Computed values

ZrGeSb in P4/nmm | GGA-PBEsol | K_0: 110 GPa
NaCl-type CeP | r²SCAN+rVV10 | K_0: 66 GPa
Pt-Zn-Ga compound Pt5ZnGa2 in Cmmm | r²SCAN | K_0: 218 GPa
Pt-Bi compound PtBi2 in P31m | r²SCAN | K_0: 43 GPa